{"formula": "loss of O from CH3C(C)O* giving CH3CC* + O* on Si-terminated MnP-type RhSi(011), axes b < a < c, pre-dosed with 15.2 Si per nm²", "case": "1.58 nm² of surface per periodic cell", "xc": "RPBE//rev-vdW-DF2", "remark": "not checked against measurements; the surface itself rearranges", "reaction energy (each species adsorbed separately) [eV]": -0.37}
{"formula": "(110)-oriented IrO2 with a clean surface", "case": "etch step *Ir + *OH + HCl(g) → *Ir-Cl + H2O(g) (HCl turning OH into H2O; once the site has reacted with 1 HCl), simulation cell with a 1.20 nm² cross-section parallel to the surface", "xc": "rev-vdW-DF2//r2SCAN+rVV10", "remark": "not checked against measurements; other bonds change too", "reaction energy (from the separated reactants to the separated products, at the best site found) [eV]": -0.22}
{"formula": "surface reaction OH(ads) → H(ads) + O(ads) on Al-terminated Ni2Al3(10-11)", "xc": "RPBE//rev-vdW-DF2", "remark": "not checked against measurements", "reaction energy (each species adsorbed separately) [eV]": -0.60}
{"formula": "adsorbed AlCl3 → adsorbed AlCl2 + adsorbed Cl on η2-CuAl(001) with Al/Cu termination, lattice axes labelled so that b < c < a", "xc": "rev-vdW-DF2", "remark": "this method puts whole depositions too far uphill", "reaction energy (each species adsorbed separately) [eV]": 0.15}